Calculations on Hf3Bi2Te2 (C2/m, monoclinic) with r2SCAN+rVV10 yield a Te 5s electron count per atom (filled states) of 1.7, a centre of gravity of the occupied Te 5s states with respect to the Fermi energy of -11.86 eV, a Te 5p electron count per atom (filled states) of 4.4 and a centre of gravity of the occupied Te 5p states with respect to the Fermi energy of -3.51 eV.

With r²SCAN, we obtain for LaPdPtGe2 (P4/nmm, tetragonal) a La 5d electron count per atom (filled states) of 2.1, a centre of gravity of the occupied La 5d states with respect to the Fermi energy of -2.69 eV, a La 4f electron count per atom (filled states) of 0.2, a centre of gravity of the occupied La 4f states with respect to the Fermi energy of -2.11 eV, a Pd 4d electron count per atom (filled states) of 9.2 and a centre of gravity of the occupied Pd 4d states with respect to the Fermi energy of -3.41 eV.

With r²SCAN, we obtain for TaNbMoMn (F-43m) a Ta 5d electron count per atom (filled states) of 3.9, a centre of gravity of the occupied Ta 5d states with respect to the Fermi energy of -2.30 eV, a Nb 4d electron count per atom (filled states) of 4.2, a centre of gravity of the occupied Nb 4d states with respect to the Fermi energy of -2.36 eV, a Mo 4d electron count per atom (filled states) of 5.4 and a centre of gravity of the occupied Mo 4d states with respect to the Fermi energy of -2.20 eV.

Calculations on BaAu4Al8Ge (P4mm, tetragonal) with r²SCAN yield a Ba 5p electron count per atom (filled states) of 5.9, a centre of gravity of the occupied Ba 5p states with respect to the Fermi energy of -13.55 eV, an Au 5d electron count per atom (filled states) of 9.5, a centre of gravity of the occupied Au 5d states with respect to the Fermi energy of -6.06 eV, an Al 3p electron count per atom (filled states) of 2.2 and a centre of gravity of the occupied Al 3p states with respect to the Fermi energy of -3.81 eV.

With r²SCAN, we obtain for LiBa2AlO4 (P21/m, monoclinic) a Ba 5p electron count per atom (filled states) of 5.9, an occupied Ba 5p band center relative to the valence band maximum of -10.69 eV, an Al 3p electron count per atom (filled states) of 0.7, an occupied Al 3p band center relative to the valence band maximum of -2.38 eV, an O 2p electron count per atom (filled states) of 5.4 and an occupied O 2p band center relative to the valence band maximum of -1.41 eV.

Calculations on La(BF4)3 (P63/m, hexagonal) with r²SCAN yield a F 2p electron count per atom (filled states) of 5.5 and an occupied F 2p band center relative to the valence band maximum of -2.12 eV.

Calculations on Ca2Sn3O8 (P63mc) with r²SCAN yield a Sn 5s electron count per atom (filled states) of 0.7, an occupied Sn 5s band center relative to the valence band maximum of -5.84 eV, a Sn 5p electron count per atom (filled states) of 0.9, an occupied Sn 5p band center relative to the valence band maximum of -3.24 eV, an O 2p electron count per atom (filled states) of 5.1 and an occupied O 2p band center relative to the valence band maximum of -1.77 eV.

With r2SCAN+U, we obtain for K6PuO6 (R-3, rhombohedral) a K 3p electron count per atom (filled states) of 5.9, an occupied K 3p band center relative to the valence band maximum of -13.52 eV, a Pu 6d electron count per atom (filled states) of 1.6, an occupied Pu 6d band center relative to the valence band maximum of -3.00 eV, a Pu 5f electron count per atom (filled states) of 4.7 and an occupied Pu 5f band center relative to the valence band maximum of -1.95 eV.

Calculations on Ba2In3Sn (Cm, monoclinic) with r²SCAN yield a Sn 5s electron count per atom (filled states) of 1.5, a centre of gravity of the occupied Sn 5s states with respect to the Fermi energy of -7.17 eV, a Sn 5p electron count per atom (filled states) of 3.2 and a centre of gravity of the occupied Sn 5p states with respect to the Fermi energy of -2.14 eV.

With r²SCAN, we obtain for CuCd2GaS4 (Cm, monoclinic) a Ga 4p electron count per atom (filled states) of 1.6, a S 3p electron count per atom (filled states) of 5.0 and an occupied S 3p band center relative to the valence band maximum of -3.69 eV.

Calculations on Cs2YAcS4 (P2/m, monoclinic) with r2SCAN+rVV10 yield a S 3p electron count per atom (filled states) of 4.9 and an occupied S 3p band center relative to the valence band maximum of -1.09 eV.

With r²SCAN, we obtain for LaRhAu (Pmma, orthorhombic) an Au 5d electron count per atom (filled states) of 9.6 and a centre of gravity of the occupied Au 5d states with respect to the Fermi energy of -4.71 eV.

Calculations on Ba3Fe2TiO9 (P-3m1, trigonal) with r2SCAN+U yield an O 2p electron count per atom (filled states) of 5.1 and a centre of gravity of the occupied O 2p states with respect to the Fermi energy of -2.00 eV.

With r²SCAN, we obtain for Hf2NiB2 (Cmmm, orthorhombic) a Hf 5d electron count per atom (filled states) of 3.0, a centre of gravity of the occupied Hf 5d states with respect to the Fermi energy of -2.82 eV, a Ni 3d electron count per atom (filled states) of 8.7, a centre of gravity of the occupied Ni 3d states with respect to the Fermi energy of -2.30 eV, a B 2p electron count per atom (filled states) of 2.6 and a centre of gravity of the occupied B 2p states with respect to the Fermi energy of -3.91 eV.

Calculations on C11H12ClNO3 (P-1, triclinic) with r2SCAN+rVV10 yield a C 2p electron count per atom (filled states) of 2.8, an occupied C 2p band center relative to the valence band maximum of -4.50 eV, a H 1s electron count per atom (filled states) of 0.7, an occupied H 1s band center relative to the valence band maximum of -4.99 eV, an O 2p electron count per atom (filled states) of 4.4 and an occupied O 2p band center relative to the valence band maximum of -3.29 eV.

With r2SCAN+rVV10, we obtain for K4Pa3NpSe8 (R-3m, rhombohedral) a K 3p electron count per atom (filled states) of 6.0, an occupied K 3p band center relative to the valence band maximum of -15.22 eV, a Pa 6d electron count per atom (filled states) of 2.5, a Pa 5f electron count per atom (filled states) of 1.8, an occupied Pa 5f band center relative to the valence band maximum of -0.85 eV and a Np 6d electron count per atom (filled states) of 2.0.